First-principles data

According to SevenNet-l3i5 (machine-learned potential), ScIn₃S₆ [R3] has a bulk modulus K of 72 GPa.

According to LDA, MgTiRhAl [F4̄3m] has a theoretical minimum direct band gap of 1.390 eV.

At the rigid-ion Morse (force field) level, rock-salt CaO [Fm-3m] (-1% biaxial strain in the (110) plane) shows a strain energy Es of 1.914 meV per atom and an avg. in-plane stress (+ = tension) of -2.292 GPa.

At the r2SCAN+SOC level, Sb₂Ge₂O₇ [C2/m] (P = 12 GPa) shows a theoretical minimum direct band gap of 1.922 eV.

According to HSE06, MgHg₂Cd₃S₃Te₃ [P31m] has a theoretical VBM–CBM gap of 0.8 eV.

According to r2SCAN+rVV10, PdAlF6 [C2/m] has a mass density of 4.388 g cm⁻³, an avg. NN distance rNN of 1.829 Å, a lattice parameter a of 4.880 Å, a lattice parameter c of 4.860 Å, an angle between the a and c axes of the conventional cell of 106.1 degrees and an average distance from the Pd site to its 6 nearest neighbors of 2.030 Å.

At the r2SCAN level, Ca₃SSe₂ [Immm] shows a lowest optical-branch frequency at the BZ center (negative for an imaginary mode) of 115.8 cm^-1, a mean κ_lat (T = 300 K) of 10.41 W m-1 K-1 and an orientation-averaged phonon thermal conductivity at 300 K for isotopically pure material of 10.97 W m-1 K-1.

At the TM level, tantalum heminitride [P6₃/mmc] shows a formation energy per atom of -0.8 eV per atom. Experiment gives Ta2N (phase not stated) a formation enthalpy of -65 kcal/mol (298 K).

According to PBEsol, TiAl3-type Pd3In [I4/mmm] has a mean atomic volume of 16 Å3/atom.

According to r2SCAN, HgZn₃Se₃Te [P3m1] has a lowest optical-branch frequency at the BZ center (negative for an imaginary mode) of 19.92 cm^-1.

At the PBEsol level, HfTiAsP [P6₃mc] (remark: without LO-TO splitting) shows a highest Γ-point phonon frequency of 404 cm^-1.

At the HSE06 level, Mg₂ZnAs₂ [P3m1] shows a theoretical VBM–CBM gap of 1.1 eV.

According to r2SCAN+SOC, W₃Ta₈Mo [Immm] has a DOS within ~0.4 eV of EF of 0.940 states/eV per atom.

According to PBEsol, ScInGa2N4 [Cm] has a theoretical VBM–CBM gap of 1.3 eV.

At the HSE06 level, RbAcS₂ [P6₃/mmc] shows a theoretical VBM–CBM gap of 3.8 eV.

At the PBEsol level, W₂VB₄ [Immm] shows a bulk modulus K of 336 GPa.

At the optB88-vdW level, RuRh₂In₂Ga [I4/mmm] shows a DOS within ~0.4 eV of EF of 0.447 states/eV per atom.

At the r2SCAN level, GaAl3AsSb3 [R3m] shows a lowest optical-branch frequency at the BZ center (negative for an imaginary mode) of 43.69 cm^-1.

At the r2SCAN+D3(BJ) level, Ga2TeS [R3m] shows a directionally averaged hole effective mass (harmonic mean) of 0.423 m_e.

At the r2SCAN+SOC level, Ta3Mo2 [R-3m] shows a mean atomic volume of 17 Å3/atom.

According to HSE06, Sn2GePb5 [Cmm2] (+3% biaxial strain in the (001) plane, other dimensions held) has a theoretical VBM–CBM gap of 0.0 eV.

At the r2SCAN level, BaY₃Al₈ [P3m1] shows an intrinsic resistivity at 300 K of 49 uOhm cm.

According to HSE06, ScIrCo₄ [F4̄3m] (remark: doubtful: the k-mesh, or the interpolation on it, may be too coarse) has a DOS within ~0.2 eV of EF of 0.474 states/eV per atom and a degree of spin polarisation around EF of -42.75 %.

According to PBEsol, SnPbSi₂O₈ [Cmm2] (remark: doubtful) has an ε∞ (isotropic average) of 4.912 and a direction-averaged n(0) of 2.216.